Compound  Symmetry  System  Functional  Calculated bandgap [eV]
BaB2SnO6  R-3  -1.5% biaxial strain in the (0001) plane  DFT-PBEsol  3.8